We ran AM05 on LaLuO3 in P3m1 (+0.8% uniaxial strain along [0001]) and found that its calculated minimum direct band gap is 4.534 eV. When unstrained LaLuO3 (perovskite, Pnma) is measured, the optical gap is 5.6 eV. When Fe3NiB4 in Pmn21 is calculated with SevenNet-0 (machine-learned potential), the bulk modulus K is 246 GPa.